| formula | case | method | remark | center-to-ligand Zr-I separation [Å] | I-Zr-I bond angle [deg] |
|---|---|---|---|---|---|
| gaseous ZrI2⁻ | doublet, anion of: zirconium diiodide | ωB97X-D3(BJ) | a ground state's spin is unsure | 2.736 | 180 |